| formula | case | theory | remark | result |
|---|---|---|---|---|
| near-interface V_N–F defect in the Al$_2$O$_3$/GaN(0001) stack | at a depth of 0.9 Å in GaN, measured from interface 2 between its N face (000$\bar{1}$) and Al$_2$O$_3$ | hybrid DFT (HSE06) | one site in one model; a metastable level; this method missed its lab check | transition level above valence band of GaN (+1/0) 2.23 eV |
| In-Ga-O in the amorphous phase (In:Ga at. ratio 1:1) | O atom (bonded to 1 In and 2 Ga; 2.36 Å from the defect) at an O vacancy (charge +2; the missing O was bonded to 1 In and 2 Ga; nearest metals Ga at 1.9 Å, Ga at 2.1 Å, In at 2.4 Å, In at 3.4 Å and In at 3.6 Å) | HSE06 on r²SCAN geometries | such values missed their lab check; a learned potential made the glass | quadrupole coupling C_Q of ¹⁷O 6.26 MHz |